{"compound": "Ti2CoNiSb2", "space_group": "P-4m2", "system": "(112) surface, no spin", "method": "r²SCAN", "WF [eV]": 4.34}
{"compound": "Ta4WGe3(111) surface", "space_group": "I4/mcm", "method": "r²SCAN", "WF [eV]": 4.33}